Calculations on V_O defect in amorphous Ga-Zn oxide, Ga/Zn = 1/2 (156-atom sample no. 5) with DD-PBE0 (remark: a learned potential made the glass; not checked against measurements) yield a long-range migration barrier from the deepest site (charge +2) of 1.61 eV.
Calculations on the O adatom on H-terminated Ge(111), each top Ge atom bearing one H (coverage 0.80 per nm²) with r2SCAN+rVV10 (remark: at best metastable, as a reacted form is lower in r2SCAN+rVV10; a bond of the surface opens) yield a shortest bond from adsorbate O to surface Ge of 1.77 Å.
Calculations on the reaction cyclo[C(CH2CH3)(SiI2)CHCHCHCH]* → (EtCp)* + SiI2* on Ru/Si-terminated CsCl-type RuSi(110) with harmonic transition-state theory on optB88-vdW//rev-vdW-DF2 (remark: the same calculation in rev-vdW-DF2 missed its lab check on barriers) yield a log10 of the forward rate constant in s⁻¹ (200 °C) of 0.9, a log10 of the forward rate constant in s⁻¹ (300 °C) of 2.9, a log10 of the forward rate constant in s⁻¹ (400 °C) of 4.3 and a log10 of the backward rate constant in s⁻¹ (300 °C, per site at unit coverages) of 6.1.
With ωB97M-V/SMD//B3LYP-D4, we obtain for the formation of Ga(OH)$_{3}$(H$_{2}$O) and ZnCl(OH)(H$_{2}$O)$_{2}$ from HCl and Zn(OH)(OGa(OH)$_{2}$(H$_{2}$O))(H$_{2}$O)$_{2}$ in aqueous solution (undissociated molecules at 1 mol/L in pure water, no explicit solvent) (remark: checked against only a few measurements) a Gibbs energy of reaction at 25 °C of -42.1 kJ/mol and an electronic energy of reaction of -19.9 kJ/mol.
With CCSD(T)//ωB97X-D3(BJ), we obtain for the gas-phase insertion IrCl3 + SiH2 → Ir(SiH2Cl)Cl2 (remark: the same calculation in ωB97M-V missed its lab check on transition metals' reaction enthalpies; a large T1 diagnostic; strong spin-orbit coupling is left out) a reaction enthalpy at 298 K of -405.1 kJ/mol.
Calculations on magnesium- and oxygen-doped cubic rocksalt Al$_{0.75}$Sc$_{0.25}$N (4.17% of cation sites and 4.17% of anion sites, respectively) (stress-free, one quasi-random Al34Sc12Mg2N46O2 cell) with HSE06 on r2SCAN+rVV10 geometries (remark: not checked against measurements) yield a highest filled level relative to the wurtzite phase's (aligned at the anions) of 0.82 eV and a lowest empty level relative to the wurtzite phase's (aligned at the anions) of -0.58 eV.
Calculations on In-substituted wurtzite GaN (16.7% cation-site substitution) (stress-free, one quasi-random Ga40In8N48 cell) with LDA (remark: the same calculation in HSE06 missed its lab check) yield a theoretical band gap (counting any defect levels) of 1.54 eV.
Calculations on the wet-etch step in which H$_{3}$PO$_{4}$ in water breaks the Ge-O bond of GeF$_{3}$-OSiH$_{3}$ (cluster model of the oxide formed on SiGe) (3 further explicit waters, etchant at 1 mol/L, associative path) with ωB97M-V/C-PCM//B3LYP-D4 (remark: this method missed its lab check) yield a Gibbs energy of the first intermediate relative to the separated reactants (adduct, 25 °C) of -20.3 kJ/mol, a Gibbs energy of the second transition state relative to the separated reactants (Ge-O forms, 25 °C) of -18.2 kJ/mol, a Gibbs energy of the second intermediate relative to the separated reactants (adduct, 25 °C) of -56.9 kJ/mol, a Gibbs energy of the third intermediate relative to the separated reactants (adduct, 25 °C) of -46.6 kJ/mol, a Gibbs energy of the fourth transition state relative to the separated reactants (H transfer, 25 °C) of -31.2 kJ/mol and a Gibbs energy of the fourth intermediate relative to the separated reactants (adduct, 25 °C) of -41.7 kJ/mol.
Calculations on the dissociation of adsorbed WO$_{2}$Cl$_{2}$ into adsorbed WOCl$_{2}$ and O on W(110) with harmonic transition-state theory on optB88-vdW//rev-vdW-DF2 (remark: the same calculation in rev-vdW-DF2 missed its lab check on barriers; a pose with a barely broken bond is lower; the saddle has no imaginary mode on a rigid slab; it probably has a faster way to split; further bonds break past the saddle) yield a log10 of the forward rate constant in s⁻¹ (200 °C) of 10.0, a log10 of the forward rate constant in s⁻¹ (300 °C) of 10.5 and a log10 of the forward rate constant in s⁻¹ (400 °C) of 10.9.
Calculations on a surface Si atom (bonded to 3 Si, and to C of the adsorbate; 0.4 Å below the adsorbate-free surface's top heavy atom) beside intact adsorbed hexafluoroacetylacetone (enol) on bare Si(100) slab with p(2×2) dimer buckling (coverage 0.85 per nm²) with HSE06 ΔSCF on r2SCAN+rVV10 geometries (remark: its lab check passed, but had no case like this) yield a core-level Si 2p3/2 binding energy (from the vacuum level of the adsorbate-free surface, calibrated to one measured line) of 104.67 eV and a core-level Si 2p3/2 binding-energy shift (relative to the substrate's own line) of 0.37 eV.
Calculations on a surface Ir atom (bonded to H and 9 Ir, and to B of the adsorbate; 1.1 Å below the adsorbate-free surface's top heavy atom; one of 2 alike) beside reacted BH3 (split into B (on Ir and O), 2 × H (on Ir) and OH (with O from the slab, with no bond to the surface)) on Ir(111), with a quarter layer of O in fcc hollows (2×2) (coverage 0.98 per nm²) with r2SCAN+rVV10 (remark: other products may be lower) yield a bond length Ir-H of 1.58 Å, a shortest bond length Ir-Ir of 2.71 Å, a longest bond length Ir-Ir of 2.80 Å and a bond length Ir-B (to the adsorbate) of 2.10 Å.
Calculations on the reaction P-O + HF → P-F + H-O of one molecule with one P-O bond in BPSG (Si$_{28}$B$_{6}$P$_{4}$O$_{75}$ model, Si:B:P = 14:3:2) (at one 1.57 Å bond picked as typical, with the attacked P bonded to 4 O, and the leaving O to 1 P and 1 Si at an angle of 134° to the bond, at the transition state) with r2SCAN+rVV10 (remark: the glass is a bond-switching model; other bonds change too; the highest of 2 saddles; the H passes by way of another atom; a higher saddle may lie on the way) yield a Bader charge of the attacked P of 3.78 e, a Bader charge of the leaving O of -1.52 e, a Bader charge of the molecule's F of -0.81 e and a Bader charge of the transferred H of 0.68 e.
With a mean-field microkinetic model on r2SCAN+rVV10//rev-vdW-DF2 (worse than guessing on published processes), we obtain for thermal ALD of Mo3Si on Si-terminated Mo3Si(110) from MoOCl4, then SiCl4, then H2 (doses: 10 Pa for 2 s then 100 Pa for 10 s then 100 Pa for 10 s, with 5 s purges) (remark: this model missed its lab check; saturation is unsure, as dense layers rebuild the surface; no growth of Mo3Si, with solid SiO2 favoured; that may be false, as this functional puts deposition too far uphill) a net Mo growth per cycle (100 °C) of 0.00 atoms/nm² and a net Si growth per cycle (100 °C) of 0.00 atoms/nm².
With PBEsol on HSE06 geometries, we obtain for the model's 15 Zn atoms bonded to four O in the amorphous InGaZnO4 in a stack of amorphous InGaZnO$_{4}$ capped with amorphous SiO$_{2}$ (remark: atoms' shifts narrowly missed their lab check; one small model of the interface) a mean initial-state Zn 2p binding-energy shift (relative to the mean line inside the amorphous InGaZnO4) of 0.00 eV, a lowest initial-state Zn 2p binding-energy shift (relative to the mean line inside the amorphous InGaZnO4) of -0.32 eV and a highest initial-state Zn 2p binding-energy shift (relative to the mean line inside the amorphous InGaZnO4) of 0.36 eV.
Calculations on gaseous Si3Cl8 (name: octachlorotrisilane) with ωB97X-D3(BJ) yield a Hirshfeld charge on each Cl atom of -0.08 e, a least positive Hirshfeld charge on one Si atom of 0.15 e and a most positive Hirshfeld charge on one Si atom of 0.25 e.
With r2SCAN+rVV10, we obtain for the reaction Si2H5* + H* → SiH2* + SiH4(g) (elimination from an adsorbed fragment; the group's SiH3 leaves with the other site's H, and its Si atom bonds to that site) at two bonded surface atoms (Ge-Si2H5 and Ge-H) on H-terminated Si(110) (except at the reaction site) (1.25 nm² cell) (remark: so low a frequency is only rough) a lower bound on the transition state's imaginary frequency of 136 cm-1.